Be2Si2As3P (C2) by r2SCAN → formation energy -0.3 eV per atom
Ba₅Pa₃O₁₂ (barium protactinium oxide) (P6̄2m), temperature: 300, grain: 20 by Boltzmann equation in PET-OMat, on a structure that the potential relaxed and DFT didn't (remark: without scattering by electrons or spins; metallic, and in good metals electrons carry most of the heat; the lattice part leaves out scattering by electrons, so may be too high) → lattice thermal conductivity along b at 300 K by the Boltzmann equation in a learned potential 1.63 W/(m K), lattice thermal conductivity along c at 300 K by the Boltzmann equation in a learned potential 4.57 W/(m K), mean lattice thermal conductivity in grains of 20 nm at 300 K by the Boltzmann equation in a learned potential 1.52 W/(m K)